Formula; Space group; Theory; Remark; Energy of mixing from Ti3Al and Mg3Al in the I4/mmm structure [meV/atom]
orthorhombic Mg2TiAl; F222, no. 22; RPA@PBEsol; doubtful: it includes the strain energy of another functional's geometry; 120.8